First-principles data

SCAN+rVV10 run on S1 Se1 Y1 [#8] finished: CBM effective mass = 0.42 m₀
AM05 run on La1 O2 Sc1 Se1 [#63] finished: CBM effective mass = 0.54 m₀
r2SCAN run on MoWN₄ (molybdenum tungsten nitride) [#187] finished: CBM effective mass = 0.67 m₀
PBEsol run on InAl2BP4 [Cm] (remark: doubtful) finished: CBM effective mass = 0.47 m₀
BEEF-vdW run on Cd₃ZnSe₄ (cadmium zinc selenide) [#160] finished: CBM effective mass = 0.06 m₀
LDA run on C1 I1 N1 [#160], P = 1 GPa finished: CBM effective mass = 0.58 m₀
HISS run on C₁₀H₈N₂S [#2], P = 3 GPa finished: CBM effective mass = 2.16 m₀
HSE06 run on K3 Se1 Ta1 Te3 [#160], [0001] axis strained uniaxially by -0.5% finished: CBM effective mass = 0.98 m₀
HSE06+D3(BJ) run on AgC₂N₃ (silver dicyanamide) [#63] finished: CBM effective mass = 0.41 m₀
PBEsol run on LaYO₃ (lanthanum yttrium oxide) [#148] finished: CBM effective mass = 0.57 m₀
r2SCAN+D3(BJ) run on C₄H₄N₈O₂ [#14] finished: CBM effective mass = 4.87 m₀
r2SCAN run on RaPdCl6 [R-3m] (remark: doubtful) finished: CBM effective mass = 0.58 m₀
TASK run on Sr2BiI [R-3m] finished: CBM effective mass = 0.41 m₀
r2SCAN run on Ag2 Cd1 S2 Se2 Si1 [#5] finished: CBM effective mass = 0.17 m₀
MGGAC run on Sr2AuO2I [R-3m] finished: CBM effective mass = 0.61 m₀
r2SCAN+rVV10 run on C10H14O4Pt [P-1] (remark: doubtful) finished: CBM effective mass = 2.57 m₀
r2SCAN run on Ag1 Ge1 In1 Te4 Zn1 [#82] finished: CBM effective mass = 0.29 m₀
HSE06 run on Cs2InSb [P21/m], -1% uniaxial strain along [010] (remark: doubtful) finished: CBM effective mass = 0.59 m₀
rVV10 run on C2 F6 Hg2 O6 S2 [#2], P = 3 GPa (remark: doubtful) finished: CBM effective mass = 5.52 m₀
LDA run on C₆H₉N₃S₂ [#4], under biaxial strain of -1.2% in the (001) plane finished: CBM effective mass = 2.69 m₀
MGGAC run on Sr₂BiTaO₆ (strontium bismuth tantalum oxide) [#225], constrained to the Ba₂BiTaO₆ lattice finished: CBM effective mass = 0.66 m₀
LDA run on In₂GaAlP₄ (indium gallium aluminum phosphide) [#160], under biaxial strain of -0.8% in the (0001) plane finished: CBM effective mass = 0.11 m₀
HLE17 run on Pb1 S5 Se1 Zn5 [#156] finished: CBM effective mass = 1.20 m₀
HSE06 run on NaTaO₃ (sodium tantalum oxide) [#221], constrained to the NaUO₃ lattice (remark: doubtful) finished: CBM effective mass = 0.48 m₀
r2SCAN+D3(BJ) run on C₂₀H₈N₂S₄ [#4], P = 4.5 GPa finished: CBM effective mass = 5.52 m₀
PBEsol run on BaMgMnO₄ (barium magnesium manganese oxide) [#107] (remark: doubtful: it relaxed to a cell whose proportions differ from the given one's by over 8%) finished: CBM effective mass = 0.44 m₀
PBEsol run on Na2CdBr4 [Cmmm], -1.5% uniaxial strain along [001] finished: CBM effective mass = 0.35 m₀
r2SCAN run on InSiTe3 [C2/m] finished: CBM effective mass = 0.52 m₀
SOGGA run on LaCdPS [R-3m], +1.8% shear strain between [0001] and [1-100] finished: CBM effective mass = 0.19 m₀
LDA run on CsAgC₂ (cesium silver carbide) [#131] (remark: doubtful: it relaxed to a cell whose proportions differ from the given one's by over 8%) finished: CBM effective mass = 0.38 m₀
PBEsol+D3 run on SO₂ (sulfur(IV) oxide) [#41] finished: CBM effective mass = 1.74 m₀
r2SCAN run on Mg2Cd3Se3Te2 [R3m], -4.5% biaxial strain in the (10-10) plane, other dimensions held finished: CBM effective mass = 0.14 m₀